Computed values

- KTlCl2 (R3m, #160), (11-20) face, 8.7 Å film: HSE calculated bandgap energy 4.9 eV
- Ca2BiS (R-3m), (11-20) surface, 4.0 Å film: optPBE-vdW calculated bandgap energy 0.0 eV
- Mn2TiS4 (C2/m), (010) surface, 8.2 Å film: HSE03 calculated bandgap energy 0.0 eV
- TaPd3 (Pmmn, #59), (100) face, 4.5 Å film: rev-vdW-DF2 calculated bandgap energy 0.0 eV
- FeSeS (P21/c), (010) surface, 11.0 Å film: HISS (remark: doubtful: the k-points may have missed a band edge, or a crossing of bands) calculated bandgap energy 2.3 eV
- Y2Ta2C3 (C2/m, #12), (001) face, 10.9 Å film: HSE calculated bandgap energy 0.0 eV
- InBi2Se4 (Pbam): HSE calculated bandgap energy 0.0 eV
- Ag2V3S6Te (P-62m), (10-10) surface, 14.1 Å film: HSE calculated bandgap energy 0.0 eV